First-principles data

At the PET-OMAD-S (machine-learned potential) level, InSi$_{2}$Ti$_{3}$ (space group P4/mmm) shows a G$_{VRH}$ of 37.77 GPa, a Young's modulus (Voigt–Reuss–Hill average) of 103.1 GPa, an elastic stiffness c11 of 225.9 GPa, an elastic stiffness c12 of 60.88 GPa, an elastic stiffness c13 of 90.15 GPa and an elastic stiffness c33 of 209.6 GPa.